First-principles data

Task: estimate the DFT (PBEsol) result for the vanadium cobalt selenide V₄CoSe₈ (C2/m).
Answer: formation energy -0.7 eV per atom

Q: What does r2SCAN+D3(BJ)-ATM give for Ti₈Pt intermetallic (I4/mmm)?
A: The formation energy is -0.2 eV per atom.

Q: What does MACE-MPA-0+D3(BJ) (machine-learned potential) give for Hf₃ZrS₃Se₅ (Cm)?
A: The formation energy is -1.5 eV per atom.

Task: estimate the DFT (PBEsol) result for TlSbF6 (R-3m) (started as C2/m).
Answer: formation energy -2.3 eV per atom